Task: estimate the DFT-r2SCAN result for tetragonal CaGaRh2Si [No. 107].
Answer: N(E) within ~0.2 eV of EF 0.387 states/eV per atom, Drude plasma energy ħω_p averaged over directions 4.580 eV, basal-plane Drude plasma energy ħω_p 4.083 eV, ωp ∥ c 5.440 eV, bulk resistivity × MFP, directional mean 14.57 10⁻¹⁶ Ω m² and ρλ perpendicular to the c-axis 17.12 10⁻¹⁶ Ω m²

Q: What does SCAN give for tetragonal RuTi2 [No. 139]?
A: The N(E) within ~0.2 eV of EF is 0.997 states/eV per atom and the ⟨vF⟩ is 3.087 10⁵ m/s.

Task: estimate the r2SCAN+rVV10 result for rhombohedral GeTe [No. 166].
Answer: N(E) within ~0.2 eV of EF 0.050 states/eV per atom

Task: estimate the DFT-PBEsol result for Hf2ZrVN4 [Pmmm] (on the lattice of Hf2ZrTiN4).
Answer: N(E) within ~0.2 eV of EF 0.446 states/eV per atom, electron spin polarization in an energy window around EF 19.61 % and maximum site-projected spin moment 1.103 μB